{"formula": "Heusler Cu2InSc", "sg": "Fm-3m", "case": "biaxial ε_∥ = +2%, (001) plane", "xc": "CHGNet 0.3.0 (machine-learned potential)", "lowest optical phonon at the zone centre (negative if imaginary) [cm⁻¹]": 48.51}
{"formula": "cubic CoTe2", "sg": "Pa-3", "xc": "DFT-PBEsol", "formation energy [eV per atom]": -0.24, "measured": "CoTe2 (Pnnm): formation enthalpy = -19.5 kcal/mol, or -0.282 eV/atom (measured at 603-723 K, corrected to 298 K with estimated heat capacity change, emf cell)"}